Computed values

When the reaction Al(MeCp)Cl* → AlCl* + (MeCp)* on Al/Sc-terminated Al3Sc(111) is calculated with harmonic transition-state theory on r2SCAN+rVV10//rev-vdW-DF2 (remark: the same calculation in rev-vdW-DF2 missed its lab check on barriers; the saddle is mainly another motion than the bond's breaking), the log10 kf(200 °C) in s⁻¹ is 9.2, the log10 kf(300 °C) in s⁻¹ is 9.7, the log10 kf(400 °C) in s⁻¹ is 10.0 and the common logarithm of the rate constant of the back reaction in s⁻¹ per site, at 300 °C and unit coverages is 4.8.

When an H atom (neighbours In at 1.76 Å (which has 5 O); nearest O at 2.57 and 2.78 Å) at an O vacancy holding two H (charge 0; as two H on metals; the missing O was bonded to 2 Ga and 1 Zn; nearest metals Ga at 1.7 Å, Ga at 1.9 Å, Zn at 3.4 Å, In at 3.9 Å and Ga at 4.1 Å) in InGaZnO4 in a low-density amorphous state at 5.24 g/cm³ is calculated with HSE06 on r2SCAN geometries (remark: such values missed their lab check, which had only other elements; a learned potential made the glass), the ²H quadrupole coupling C_Q (eQV_zz/h) is 0.058 MHz and the asymmetry ηQ of the quadrupole coupling tensor is 0.07.